[r2SCAN] interstitial H in amorphous InGaZnO4 of low density (5.24 g/cm³), charge +1, as a hydroxyl whose O is bonded to Ga at 1.88 Å, Zn at 1.93 Å, with the next O 1.68 Å from H (remark: a learned potential made the glass; this method's wavenumbers just missed their lab check): O-H stretching mode frequency (harmonic) = 2928 cm^-1, O-H bond length = 1.005 Å, net atomic charge of H from Bader analysis = 0.64 e